PBEsol gives pseudomorphic Pt on clean cubic TaN(100) (remark: the same calculation in r2SCAN+rVV10 missed its lab check on wetting; depends on the slab's thickness, as the crystal is unstable; a layer relaxed to another structure in this method; includes a change of the substrate itself; a soft, vacancy-free slab, unlike the real crystal) a layer 2 addition energy per atom, relative to the equilibrium bulk metal of 0.50 eV.